{"compound": "NiAu2GeO4", "space_group": "P2/m", "method": "r2SCAN+U", "cell volume per atom [Å³/atom]": 11.9}
{"compound": "Mn6AlSi", "space_group": "#12", "method": "r2SCAN", "cell volume per atom [Å³/atom]": 13.2}